formula, system, functional, remark, result
one Sb atom filling a single Nb vacancy 1.2 Å beneath the Si-terminated (10-12) facet of NbSi2, Sb relaxes off the site, r2SCAN+rVV10 on rescaled rev-vdW-DF2 geometries, the same calculation in rev-vdW-DF2 missed its lab check on pure metals, substitution energy E_sub with SbH3 gas minus 3/2 H2 as the Sb reservoir and solid Nb as the Nb reservoir 0.73 eV
one Ta-for-Al substitution 5.3 Å deep in Al3Ta(110) with Al termination, -, rev-vdW-DF2, this method missed its lab check on pure metals, substitution energy of Ta for Al relative to bulk Ta and bulk Al 1.41 eV
In_Mo in the outermost atomic layer of Mo(110), -, RPBE on rescaled rev-vdW-DF2 geometries, the same calculation in rev-vdW-DF2 missed its lab check on pure metals, substitution energy E_sub with InH3 gas minus 3/2 H2 as the In reservoir and solid Mo as the Mo reservoir -2.74 eV; ΔE_seg (this site minus the equivalent site at 4.4 Å depth) -2.13 eV
Al_Ir in the outermost atomic layer of Ir(100), -, rev-vdW-DF2, "this method missed its lab check on pure metals; the real surface reconstructs, unlike this one", substitution energy of Al for Ir relative to bulk Al and bulk Ir -1.79 eV; ΔE_seg (this site minus the equivalent site at 3.8 Å depth) -0.53 eV
Hf_Ru defect 3.0 Å below the Ru(10-10) surface, -, rev-vdW-DF2, this method missed its lab check on pure metals, substitution energy of Hf for Ru relative to bulk Hf and bulk Ru -0.94 eV; ΔE_seg (this site minus the equivalent site at 4.6 Å depth) -0.22 eV
single As-for-Co substitution 0.1 Å under the mixed Co–Si termination of CoSi(100), -, BEEF-vdW on rescaled rev-vdW-DF2 geometries, "the same calculation in rev-vdW-DF2 missed its lab check on pure metals; the clean slab may be magnetic; metastable, as the impurity lies lower away from the site", "energy to replace one cobalt atom with arsenic, referred to gaseous AsH3 less 3/2 H2 and to ferromagnetic solid cobalt -0.30 eV"
single Sc-for-Si substitution 4.9 Å under the mixed Ni–Si termination of NiSi(111), axes b < a < c, RPBE on rescaled rev-vdW-DF2 geometries, the same calculation in rev-vdW-DF2 missed its lab check on pure metals, substitution energy of Sc for Si relative to bulk Sc and bulk Si 0.10 eV
one Ag atom filling a single Pt vacancy 4.0 Å beneath the Si-terminated (011) facet of PtSi, axes b < a < c, r2SCAN+rVV10 on rescaled rev-vdW-DF2 geometries, the same calculation in rev-vdW-DF2 missed its lab check on pure metals, substitution energy of Ag for Pt relative to bulk Ag and bulk Pt 2.34 eV
Mo on Ru's site in amorphous Ru70Ta30, mean over sites, RPBE on r2SCAN geometries, not checked against measurements; a learned potential made the glass, substitution energy relative to bulk Mo and bulk Ru 0.30 eV
single C-for-Al substitution 4.9 Å under the mixed Al–Sc termination of Al3Sc(111), C relaxes off the site, rev-vdW-DF2, this method missed its lab check on pure metals, "substitution energy of C for Al (C referenced to gas-phase CH4 minus 2 H2, Al to solid Al) 3.22 eV"
one tin atom incorporated on the silicon sublattice in the outermost plane of the silicon-terminated (111) face of CoSi2, -, BEEF-vdW on rescaled rev-vdW-DF2 geometries, the same calculation in rev-vdW-DF2 missed its lab check on pure metals; the thin clean slab is slightly more stable with its upper planes slid, substitution energy referenced to solid α-Sn and solid Si -0.10 eV; ΔE_seg (this site minus the equivalent site at 6.1 Å depth) -1.90 eV
"substitutional Cl (Ru site, 4.2 Å deep) in Ru/Si-terminated RuSi(110) (CsCl prototype)", -, r2SCAN+rVV10 on rescaled rev-vdW-DF2 geometries, the same calculation in rev-vdW-DF2 missed its lab check on pure metals, "incorporation energy of Cl in place of Ru (Cl supplied by gaseous HCl minus ½ H2, displaced atom going to crystalline Ru) 6.90 eV"
Cu_Rh defect 5.2 Å below the Rh(110) surface, -, r2SCAN+rVV10 on rescaled rev-vdW-DF2 geometries, the same calculation in rev-vdW-DF2 missed its lab check on pure metals, substitution energy of Cu for Rh relative to bulk Cu and bulk Rh 0.26 eV
N substituting for one Si atom at a depth of 0.5 Å in Si-terminated tetragonal MoSi2(112), N relaxes off the site, RPBE on rescaled rev-vdW-DF2 geometries, "the same calculation in rev-vdW-DF2 missed its lab check on pure metals; metastable, as a structure with a displaced host atom lies over 1 eV lower", substitution energy E_sub with NH3 gas minus 3/2 H2 as the N reservoir and solid Si as the Si reservoir 2.48 eV; ΔE_seg (this site minus the equivalent site at 4.4 Å depth) -1.85 eV
O_Co defect at a site 1.9 Å under the (0001) surface of ferromagnetically ordered Co, O relaxes off the site, RPBE on rescaled rev-vdW-DF2 geometries, "the same calculation in rev-vdW-DF2 missed its lab check on pure metals; metastable, as the impurity lies over 1 eV lower away from the site", ΔE_subst with H2O(g) → O + H2(g) as the O source and ferromagnetic Co(s) as the Co sink 3.41 eV; ΔE_seg (this site minus the equivalent site at 4.0 Å depth) 0.04 eV
Ti in place of one Si atom in the top plane of the Si-terminated MnP-type RhSi(011) surface, axes b < a < c, rev-vdW-DF2, this method missed its lab check on pure metals, substitution energy of Ti for Si relative to bulk Ti and bulk Si 0.69 eV; ΔE_seg (this site minus the equivalent site at 4.2 Å depth) -0.37 eV
Sb_Ta in the outermost atomic layer of Ta(110), -, RPBE on rescaled rev-vdW-DF2 geometries, the same calculation in rev-vdW-DF2 missed its lab check on pure metals, substitution energy E_sub with SbH3 gas minus 3/2 H2 as the Sb reservoir and solid Ta as the Ta reservoir -2.70 eV; ΔE_seg (this site minus the equivalent site at 4.6 Å depth) -1.57 eV
amorphous Ta36Si14N50 with one Ta atom replaced by Bi, mean over sites, RPBE on r2SCAN geometries, not checked against measurements; a learned potential made the glass; the glass settled further at some sites; only 1 site gave a value, substitution energy relative to bulk Bi and bulk Ta 4.28 eV
B in place of one Al atom 4.2 Å below the Al/Ru-terminated RuAl(110) surface, -, rev-vdW-DF2, this method missed its lab check on pure metals, substitution energy E_sub with BH3 gas minus 3/2 H2 as the B reservoir and solid Al as the Al reservoir 0.92 eV
single Si-for-Al substitution 2.2 Å under the mixed Al–Rh termination of RhAl(110), -, RPBE on rescaled rev-vdW-DF2 geometries, the same calculation in rev-vdW-DF2 missed its lab check on pure metals, substitution energy of Si for Al relative to bulk Si and bulk Al 0.50 eV; ΔE_seg (this site minus the equivalent site at 4.3 Å depth) -0.24 eV
Pt in place of one Si atom 0.6 Å below the Si-terminated C54-TiSi2(111) surface, axes a < b < c, r2SCAN+rVV10 on rescaled rev-vdW-DF2 geometries, "the same calculation in rev-vdW-DF2 missed its lab check on pure metals; the clean surface is partly reconstructed; metastable, as a structure with a displaced host atom lies lower", substitution energy of Pt for Si relative to bulk Pt and bulk Si 0.19 eV; ΔE_seg (this site minus the equivalent site at 4.4 Å depth) -0.08 eV
S_Cu defect 3.7 Å below the Cu(110) surface, -, rev-vdW-DF2, this method missed its lab check on pure metals, "S-for-Cu substitutional energy with μ(S) = E(H2S, gas) − E(H2, gas) and μ(Cu) = E(solid Cu) per atom 0.57 eV"
single C-for-Ni substitution 4.2 Å under the mixed Al–Ni termination of NiAl(110), C relaxes off the site, r2SCAN+rVV10 on rescaled rev-vdW-DF2 geometries, the same calculation in rev-vdW-DF2 missed its lab check on pure metals, "substitutional formation energy (C from CH4(g) − 2 H2(g), Ni to ferromagnetic solid Ni) 4.98 eV"
one tungsten atom substituting for nickel in the uppermost plane of the nickel-terminated (100) face of delta-Ni2Si, axes b < a < c, BEEF-vdW on rescaled rev-vdW-DF2 geometries, "the same calculation in rev-vdW-DF2 missed its lab check on pure metals; the clean slab may be magnetic; run without spin, though it may be magnetic", incorporation energy of W in place of Ni with respect to crystalline W and ferromagnetic crystalline Ni 2.57 eV
single Cl-for-Si substitution 2.6 Å under the mixed Si–Ti termination of Ti5Si3(0001), -, RPBE on rescaled rev-vdW-DF2 geometries, the same calculation in rev-vdW-DF2 missed its lab check on pure metals, "incorporation energy of Cl in place of Si (Cl supplied by gaseous HCl minus ½ H2, displaced atom going to crystalline Si) 2.81 eV; ΔE_seg (this site minus the equivalent site at 5.1 Å depth) -0.05 eV"
Na on Ta's site in amorphous Ta50C25N25, mean over sites, RPBE on r2SCAN geometries, not checked against measurements; a learned potential made the glass, substitution energy relative to bulk Na and bulk Ta 2.34 eV
Hf in place of one Pd atom 3.9 Å below the Pd(100) surface, -, BEEF-vdW on rescaled rev-vdW-DF2 geometries, the same calculation in rev-vdW-DF2 missed its lab check on pure metals, substitution energy of Hf for Pd relative to bulk Hf and bulk Pd -4.05 eV
Mg_W in the outermost atomic layer of W(100), -, RPBE on rescaled rev-vdW-DF2 geometries, the same calculation in rev-vdW-DF2 missed its lab check on pure metals, substitution energy of Mg for W relative to bulk Mg and bulk W -1.37 eV; ΔE_seg (this site minus the equivalent site at 4.6 Å depth) -3.03 eV
one sulfur atom incorporated on the silicon sublattice in the outermost plane of the silicon-terminated (011) face of IrSi, axes b < a < c, RPBE on rescaled rev-vdW-DF2 geometries, the same calculation in rev-vdW-DF2 missed its lab check on pure metals, "S-for-Si substitutional energy with μ(S) = E(H2S, gas) − E(H2, gas) and μ(Si) = E(solid Si) per atom 0.50 eV"
one Sn atom filling a single Ta vacancy 3.3 Å beneath the Si-terminated (10-12) facet of TaSi2, -, rev-vdW-DF2, "this method missed its lab check on pure metals; metastable, as a structure with a displaced host atom lies lower", substitution energy referenced to solid α-Sn and solid Ta 4.20 eV
amorphous Ti42C17N41 with one Ti atom replaced by P, mean over sites, PBEsol on r2SCAN geometries, not checked against measurements; a learned potential made the glass, substitution energy relative to bulk P and bulk Ti 3.64 eV
B in place of one N atom 4.8 Å below the N-terminated ε-TaN(10-11) surface, -, r2SCAN+rVV10 on rescaled rev-vdW-DF2 geometries, the same calculation in rev-vdW-DF2 missed its lab check on pure metals, "substitution energy (B taken from gaseous BH3 minus 3/2 H2, N returned to gaseous NH3 minus 3/2 H2) 1.05 eV"